monoclinic K₂Tb₂US₆ (potassium terbium uranium sulfide) (C2/m)
functional: r2SCAN+rVV10
remark: 4f levels left out
E above hull: 21 meV/atom
theoretical density: 4.44 g/cc
net magnetisation without the 4f contribution: 0.00 μB per formula unit
spin-orbit-corrected formation energy per atom: -2.059 eV atom⁻¹

cubic Ti-Fe-Cu compound Ti₂FeCu (Fm3̄m)
functional: r2SCAN + SOC
μ₀M_spin: 0.07 T

AuZn2 (Pnma)
functional: DFT (r2SCAN)
average Bader charge of Au: -0.86 e
average Bader charge of Zn: 0.43 e

trigonal Fr₃LaSb₂O₆ (P3̄m1)
functional: DFT (r2SCAN)
lanthanum electric field gradient (Vzz): 2.99 ×10²¹ V/m²
La quadrupolar asymmetry parameter ηQ: 0.00
La quadrupolar coupling magnitude: 14.9 MHz
highest La NQR frequency: 3.19 MHz
antimony electric field gradient (Vzz): -28.6 ×10²¹ V/m²
Sb quadrupolar asymmetry parameter ηQ: 0.00

monoclinic Cs₃TlO₃ (cesium thallium oxide) (C2/m)
functional: r2SCAN+rVV10
mh* (3° from a): 3.8 m_0
hole effective mass mh* at 3° from the (001) normal: 6.4 m_0
hole effective mass along b: 8.2 m_0

orthorhombic LaCo₅Si₃ (lanthanum cobalt silicide) (Cmcm)
functional: DFT (r2SCAN)
computed energy gap: 0.0 eV

orthorhombic ordered Mg₀.₅Zn₀.₅O (Pna2₁)
functional: DFT (r2SCAN)
C11: 206 GPa
C12: 115 GPa
C13: 103 GPa
C22: 203 GPa
C23: 102 GPa
C33: 185 GPa

rhombohedral Ca-Ni-Cu compound Ca₃NiCu₈ (R3̄m)
functional: DFT (r2SCAN)
lightness in the CIE L*a*b* color space: 82
a*: 2
CIE b*: 6
CIELAB chroma C*: 6

C7H10B2O5 (P-1)
functional: r2SCAN+rVV10
⟨V_Bader⟩(C): 11.0 Å³
⟨V_Bader⟩(H): 4.7 Å³
⟨V_Bader⟩(B): 2.0 Å³
⟨V_Bader⟩(O): 16.5 Å³

monoclinic Ac₂CrO₆ (actinium chromium oxide) (C2/c)
functional: DFT (r2SCAN)
electron effective mass along [010]: 4.7 m_0
electron m* at 3° relative to the c axis: 16 m_0
electron effective mass at 3° from the normal to the bc plane: 41 m_0

monoclinic C₁₀H₂₂O₄ (P2₁/c)
functional: r2SCAN+rVV10
⟨V_Bader⟩(C): 7.7 Å³
⟨V_Bader⟩(H): 5.7 Å³
⟨V_Bader⟩(O): 15.5 Å³

Na2HgSI2 (Cmcm)
functional: r2SCAN+rVV10
E above hull: 23 meV/atom
cohesive energy Ec: 2.54 eV atom⁻¹
theoretical density: 4.70 g/cc
spin-orbit-corrected formation energy per atom: -1.033 eV atom⁻¹

tetragonal Sr-Ag-Al compound SrAg₄Al₄ (I4/m)
functional: DFT (r2SCAN)
shortest Ag–Al distance: 2.59 angstrom
shortest Sr–Ag distance: 3.41 angstrom

C13H9N7O8S2Zn (C2/c)
functional: r2SCAN+rVV10
average Bader charge of Zn: 1.35 e
average Bader charge of C: 0.51 e
average Bader charge of O: -0.73 e
average Bader charge of N: -0.71 e
average Bader charge of H: 0.22 e
average Bader charge of S: 0.41 e

hexagonal La-Fe-In compound La₆FeIn₂ (P6̄2m)
functional: DFT (r2SCAN)
iron electric field gradient (Vzz): -6.24 ×10²¹ V/m²
Fe quadrupolar asymmetry parameter ηQ: 0.12
indium electric field gradient (Vzz): 2.05 ×10²¹ V/m²
In quadrupolar asymmetry parameter ηQ: 0.10
In quadrupolar coupling magnitude: 38.4 MHz
highest In NQR frequency: 6.39 MHz

monoclinic C₄H₁₂N₄O₆ (C2/c)
functional: r2SCAN+rVV10
C46: 3.0 GPa

hexagonal Ba-Zn-Sn compound BaZnSn (P6₃/mmc), 119Sn Mössbauer spectroscopy
functional: DFT (r2SCAN)
isomer shift (IS) at the Sn site relative to CaSnO₃ or SnO₂: 1.83 mm/s
quadrupole splitting (QS) at the Sn site: 0.50 mm/s
tin electric field gradient (Vzz): -6.04 ×10²¹ V/m²
Sn quadrupolar asymmetry parameter ηQ: 0.00

monoclinic Tl₃Ba₂USe₆ (thallium barium uranium selenide) (C2/m)
functional: hybrid DFT (HSE06)
computed energy gap: 1.9 eV

monoclinic Rb₂Y₂BiO₆ (rubidium yttrium bismuth oxide) (C2/m)
functional: DFT (r2SCAN)
magnetization M: 0.1 μB per atom

orthorhombic CsGd₂CuTeS₃ (Cmcm)
functional: r2SCAN+rVV10
occupied Cu 3d band center relative to the valence band maximum: -1.66 eV
number of electrons in occupied 5s states per Te atom: 1.7
occupied Te 5s band center relative to the valence band maximum: -10.36 eV
number of electrons in occupied 5p states per Te atom: 4.7
occupied Te 5p band center relative to the valence band maximum: -1.74 eV
number of electrons in occupied 3p states per S atom: 4.8

trigonal CsSrUBr₆ (cesium strontium uranium bromide) (P3̄1c)
functional: r2SCAN+U
effective mass of electrons in the (001) plane: 11 m_0

Cu2WO5 (C2/m)
functional: DFT (r2SCAN)
electron effective mass along [010]: 8.3 m_0
electron effective mass at 11° from the normal to the bc plane: 9.1 m_0
electron m* at 11° relative to the c axis: 13 m_0

CaGa7 (C2/m)
functional: DFT (r2SCAN)
V/N: 20 Å³/atom

Y4RuZn3 (Pmmm)
functional: DFT (r2SCAN)
C11: 120 GPa
C12: 54.3 GPa
C13: 53.3 GPa
C22: 127 GPa
C23: 35.4 GPa
C33: 133 GPa

rhombohedral Pd₃S₈ (palladium sulfide) (R3̄)
functional: DFT (r2SCAN)
number of electrons in occupied 4d states per Pd atom: 8.8
normalized first moment of the occupied Pd 4d projected density of states about EF: -3.67 eV
number of electrons in occupied 3p states per S atom: 4.2
normalized first moment of the occupied S 3p projected density of states about EF: -4.62 eV

monoclinic MgAsS₃ (C2/m)
functional: hybrid DFT (HSE06)
computed energy gap: 3.2 eV

Ba4Pu3O10 (C2/m)
functional: r2SCAN+U
heat of formation: -3.3 eV atom⁻¹

triclinic C₇H₁₂N₂O₃ (P1̄)
functional: r2SCAN+rVV10
hydrostatic pressure coefficient of the energy gap: 138 meV/GPa
computed change in band gap per unit volumetric strain: -1.93 eV
computed dE_g^dir/d ln V: -1.93 eV
bulk modulus B: 14.0 GPa

rhombohedral Sc-Rh-Zn-Sn compound Sc₂Rh₄ZnSn (R3̄m)
functional: DFT (r2SCAN)
rigidity modulus: 83.4 GPa
Young's modulus of elasticity: 215 GPa
Poisson ratio: 0.29
theoretical density: 9.16 g/cc
bulk modulus B: 172 GPa
Ranganathan–Ostoja-Starzewski anisotropy index: 0.08

orthorhombic In₂Te₂S (Imm2)
functional: r2SCAN+rVV10
electron effective mass along [010]: 0.15 m_0
me* along a: 0.15 m_0
me*[001]: 0.19 m_0

CsNiAsO4 (R-3)
functional: r2SCAN+U
electron effective mass mn* (density of states): 0.43 m_0
NC (300 K): 7.2e+18 cm⁻³
energy offset of the next same-spin conduction band: 0.52 eV
effective mass of holes: 15 m_0
mh* (DOS): 14 m_0
hole effective density of states (Nv) at 300 K: 1.4e+21 cm⁻³

tetragonal Li₄TcH₅ (lithium technetium hydride) (I4/m)
functional: r2SCAN + SOC
valence-band spin splitting: 0.00 meV
α (VB spin splitting): 0.00 eV Å
CB spin splitting: 0.00 meV
spin-splitting parameter α of the conduction band: 0.00 eV Å